First-principles data

At the the Bethe-Salpeter equation for an X-ray absorption spectrum (on r2SCAN's bands) level, CdGa4P4S (space group R3m) (remark: at one of P's 4 sites) shows a P K-edge XANES first-peak cross section (BSE) of 0.33 Mb.
According to r2SCAN+rVV10, inverse spinel Zn2SnO4 (space group Imma) has a formation energy per atom of -1.8 eV/atom.
According to r2SCAN, orthorhombic CaHfO3 has an energy separation to the next conduction band at the CBM of 0.15 eV, a closest approach in energy of the top valence band to the next lower band around the VBM of 0.00 eV, a hole effective mass in the lightest direction of 0.70 mₑ, a hole effective mass in the heaviest direction of 3.67 mₑ, a magnitude of the exchange splitting of the valence band edge of 0.00 eV and an energy separation between the highest and second-highest valence bands at the VBM k-point of 0.05 eV.
At the r2SCAN level, the (001) surface of La3Al2 (space group Immm) shows a surface energy per unit area of 0.9 J m-2.
According to optB86b-vdW, ScSb3Te6 (space group R-3m) has a formation energy per atom of -0.4 eV/atom.
At the r2SCAN level, the (210) CsCl-type RuSi surface (space group Pm-3m) shows a surface energy per unit area of 2.0 J m-2.
At the HSE06 with spin-orbit coupling, on the junction's k-mesh level, rorisite (CaClF) (space group P4/nmm) shows a calculated bandgap of the junction crystal including SOC of 7.25 eV.
At the r2SCAN level, TaNiAl (space group Amm2) shows a shear modulus G of 115 GPa and an E of 287 GPa.
According to r2SCANh, CdGaSbS (space group R3m) has a calculated electronic band gap of 1.0 eV.
At the r2SCAN level, LiZr2Rh3 (space group P-3m1) shows a shear modulus G of 43 GPa and an E of 120 GPa.
At the r2SCAN+rVV10 level, RbHg2Br5 (space group P2_1/m) shows a cell volume per atom of 33 Å3/atom.
According to r2SCAN+rVV10, KGe3As3 (space group Pnma) has an incompressibility of 21 GPa.
According to r2SCAN, CaV2O5 (space group Pmmn) has a ρ_calc of 3.70 g/cm^3, a formation energy ΔE_cp relative to the most competing phases of -13 meV/atom and an atomisation energy per atom of 6.12 eV/atom.
According to strained cells' stresses (r2SCAN), In2S3 (space group R-3c) has a longitudinal elastic constant supplied to AMSET of 120 GPa.
At the r2SCAN level, Zn3Mn9O16 (space group P-4m2) (remark: the magnetic order is undecided) shows a highest magnetic moment on any atom of 3.91 μB, a saturation magnetic polarisation J_s of 0.19 T and an energy of the lowest non-ferromagnetic order relative to the ferromagnetic state of -73 meV per magnetic atom.
According to r2SCAN, from the Fermi surface, Ba3Bi4O12 (space group Im-3m) has a mean plasma frequency of 3.16 eV.
According to r2SCAN+rVV10, Ca4Te3S (space group P-4m2) has a formation energy per atom of -1.8 eV/atom.
According to HSE06, Zn2GeS4 (space group I-42m) has a lattice thermal conductivity along the most conductive direction at room temperature from the Boltzmann transport equation with HSE06 of 17.05 W/m-K and an increase in lattice thermal conductivity on isotopic purification at room temperature (HSE06) of 4.52 %.
At the G₀W₀@PBEsol level, BaCo2Ge2 (space group I4/mmm) (start: PBEsol) shows an electron lifetime at 2 eV (G0W0 on PBEsol) of 4.2 fs, an electron IMFP at 2 eV from PBEsol-based G0W0 of 2.93 nm, a hole lifetime at 2 eV (G0W0 on PBEsol) of 3.1 fs, a hole IMFP at 2 eV from PBEsol-based G0W0 of 0.5 nm and an electron IMFP at 5 eV from PBEsol-based G0W0 of 1.2 nm.
At the r2SCAN level, CaAcPt4 (space group F-43m) shows an incompressibility of 144 GPa.
According to HSE06, LuO(OH) (space group P21/m) has a net spin moment of 0.0 μB per atom.
At the r2SCAN level, Sc4TiNi5 (space group P4/mmm) shows a ρ_calc of 5.71 g/cm^3, a formation energy ΔE_cp relative to the most competing phases of 21 meV/atom, an atomisation energy per atom of 4.85 eV/atom and an electronic DOS g(E_F) of 0.78 per eV per atom.
According to the Wannier-Mott model (on r2SCAN's masses and permittivity), ScInTe3 (space group Cmc2_1) (remark: by the Wannier-Mott model) has a calculated exciton binding energy included in the optical gap of 0.03 eV.
At the r2SCAN level, Sm2MgPtO6 (space group P2_1/c) shows a formation energy per atom of -2.7 eV/atom.
According to r2SCAN, YZn5 (space group P6/mmm) has a net spin moment of 0.0 μB per atom.
According to r2SCAN+rVV10, Y8C3N (space group R-3m) has a cell volume per atom of 22 Å3/atom.
According to HSE06, RbSm2CuS4 (space group Cmcm) has a formation energy per atom of -1.9 eV/atom.
According to HSE06 with spin-orbit coupling where it matters, at 300 K, Sn2IF3 (space group C222_1) has a conduction-band DOS effective mass from HSE06 of 0.61 mₑ.
At the r2SCAN level, HfZrGe4 (space group Amm2) shows a formation energy per atom of -0.6 eV/atom.
According to HSEsol, InAl3Te4 (space group P63mc) has an ε(0) of 9.
At the r2SCAN level, the (211) L12 VPd3 surface shows a work function Φ of 4.5 eV.
At the r2SCAN level, Pr2Ni3Si5 (space group Ibam) shows a shear modulus G of 85 GPa and an E of 209 GPa.